DFT results

Compound; Symmetry; System; Functional; Remark; Highest-frequency Γ mode without LO–TO splitting [cm-1]
TaW2Mo; Immm; at 4 GPa; HISS; without LO-TO splitting; 275
SrPt2Zn3; P6/mmm; -; DFT (PBEsol); without LO-TO splitting; 226
monoclinic ordered MgBr0.5I1.5; Pm; -; MACE-MPA-0+D3(BJ) (machine-learned potential); without LO-TO splitting; 275
tetragonal ZrRh2Li; P4/mmm; -; HSE12; without LO-TO splitting; 453